Simulation summary

rhombohedral barium iron scandium sulfide (BaFe$_8$Sc$_{15}$S$_{32}$) (R$\bar{3}$m); r2SCAN (remark: the magnetic order is undecided); maximum local moment m$_{max}$: 3.40 Bohr magnetons; J$_s$: 0.00 T; magnitude of the spin polarisation P at the Fermi energy: 0.00 %; energy of the lowest non-ferromagnetic order relative to the ferromagnetic state: -16.1 meV per magnetic atom